Simulation summary

Calculations on a substitutional Ba impurity at the Ti site in L12 TiPt3 (1 out of 8) with MS1 (remark: doubtful: it includes the strain energy of another functional's geometry) yield an energy of substitution of 4.18 eV.